## orthorhombic Zr<sub>2</sub>WO<sub>4</sub>(PO<sub>4</sub>)<sub>2</sub> (Pbcn, orthorhombic), Al incorporated on the Zr sublattice
r2SCAN with HSE06 band edges results
remark: further charges may be stable
charge-state transition level (0/−1) referenced to the VBM: 1.81 eV
charge-state transition level (0/−1) under the CBM: 3.47 eV

## CuAu-ordered Ga2AsP (P-4m2), Mn on Ga's site
hybrid DFT (HSE06) results
charge-state transition level (0/−1) referenced to the VBM: 0.37 eV
charge-state transition level (0/−1) under the CBM: 1.53 eV

## (110) orthorhombic AlIrO<sub>4</sub> surface (Cmmm, orthorhombic), top layer half a layer of Al, then O
DFT (r2SCAN) results
γ<sub>surf</sub>: 1.92 J/m^2

## tetragonal HfSiO<sub>4</sub> (I4<sub>1</sub>/amd, tetragonal), Ti incorporated on the Hf sublattice neighboring a Hf vacancy
hybrid DFT (HSE06) results
remark: Ti_Hf–v_Hf(-4) may not be converged; v_Hf(-4) may not be converged
complex binding energy (positive = bound) for Fermi level in the middle of the gap: 0.56 eV